{"compound": "MoOBr₄(a) → MoOBr₃(a) + Br(a) on the Mo(321) facet", "method": "rev-vdW-DF2", "TS Mo···Br distance (bond cleavage) [angstrom]": 3.46, "absolute value of the transition-state imaginary frequency, frozen slab [cm-1]": 29, "net QTAIM charge on the adsorbate in the transition state [e]": -1.95, "E_ZPE(TS) − E_ZPE(IS) [eV]": 0.00}
{"compound": "the reaction MoO2NBr* → MoO2N* + Br* on Mo/N-terminated β-Mo2N(001)", "method": "rev-vdW-DF2", "TS Mo···Br distance (bond cleavage) [angstrom]": 3.25, "absolute value of the transition-state imaginary frequency, frozen slab [cm-1]": 37, "net QTAIM charge on the adsorbate in the transition state [e]": -1.96, "E_ZPE(TS) − E_ZPE(IS) [eV]": -0.01}